Calculated properties

1. wolframite-type InTaO₄, +0.5% biaxial strain in the (001) plane: r2SCAN calculated band gap 4.17 eV
2. Mg₂Hg₂ZnTe₅ in R3m: r2SCAN calculated band gap 0.00 eV